A (11-20)-oriented surface of SrHOI (space group P6_3mc) (6.3 Å film) was studied in r2SCAN, where its conduction band minimum below the vacuum level equals 1.6 eV.

Within vdW-DF-C09, a (010)-oriented surface of RbGeF2Cl (space group P2_1/m) (15.0 Å film) is found to have a conduction band minimum below the vacuum level of 2.2 eV.

A (11-20)-oriented surface of K2PbSnAs2 (space group P3m1) (4.2 Å film) was studied in r2SCAN, where its conduction band minimum below the vacuum level equals 2.5 eV.

Within PBEsol, a (100)-oriented surface of InGa2Al3P6 (space group C2) (17.6 Å film) is found to have a conduction band minimum below the vacuum level of 4.5 eV.